Simulation summary

Q: What does DD-RSH-CAM give for tetragonal SrCaF4 (strontium calcium fluoride) (space group P4/mmm) ((001) in-plane biaxial strain of -3%)?
A: The calculated minimum direct band gap is 13.29 eV.